RPBE//r2SCAN+rVV10 run on otherwise clean Si(001)-(2×1) with rebonded SB step edges, reaction CH3* + H* → CH4(g) (recombinative desorption) at the two atoms of the upper terrace's last dimer (Si-CH3 and Ge-H), slab model with a 4.73 nm² lateral cell (remark: not checked against measurements; a structure isn't fully relaxed; its electronic state is in doubt; other bonds change too; the steps were kept buckled, though a level form with spins is lower in some methods) finished: E_des (product) = -0.34 eV
r2SCAN+rVV10 run on amorphous SiO2 surface with 1.4 free OH/nm², etch step (*O)2SiF2 + HF(g) + HF(g) → (*O)SiF3 + *OH + HF(g) (HF breaking the Si-O back bond, with a second HF as the proton's relay; once the site has reacted with 1 HF), at the silicon atom that originally has 1.58 and 1.58 Å Si-F bonds and 1.59 and 1.60 Å Si-O bonds, losing the 1.60 Å bond, 1.45 nm² per cell (remark: not checked against measurements; a better way to the gas may need less; one patch of a glass that a learned potential made; one site of one small amorphous model; the surface is metastable, as it has a lower form) finished: energy required to desorb the volatile reaction product = 0.53 eV